| Crystal | Space group | Case | Method | min. optical phonon freq. at Γ (imag. as negative) [1/cm] |
|---|---|---|---|---|
| Ti2CuPd5 | I4/mmm, tetragonal | -1.2% biaxial strain in the (001) plane | CHGNet 0.3.0 (machine-learned potential) | 42.81 |
| B4N2PAs | P3m1 | - | GFN1-xTB (tight binding) | 128.2 |